Simulation summary

PBE0-D3(BJ)/SMD//B3LYP-D4 with 12 explicit outer waters predicts that the aqueous equilibrium [Cu(C2O4)(H2O)4] ⇌ [Cu(C2O4)(OH)(H2O)2]⁻ + H2O + H⁺ (ligand, in any protonation state: oxalate) (remark: the same calculation in ωB97M-V/SMD missed its lab check; the method's mean absolute error on like measurements is 2.2 log units) has a pKa (25 °C) of 7.0.